## ScZr5N6 (space group C2/m)
DFT (r2SCAN) results
volume: 11.9 Å³/atom

## Sc3P2Te (space group P6_3/mmc)
DFT (r2SCAN) results
volume: 20.8 Å³/atom

## SrLu2O4 (strontium lutetium oxide) (space group Pnma)
DFT (r2SCAN) results
volume: 13.9 Å³/atom

## Sr3Al2As4 (space group C2/c)
DFT (r2SCAN) results
volume: 27.0 Å³/atom